compound; symmetry; method; formation energy [eV per atom]
orthorhombic Pt5Zn4Ga; Pmmm; r²SCAN; -0.62
monoclinic Tl4CdZn5Te8; C2; r²SCAN; -0.46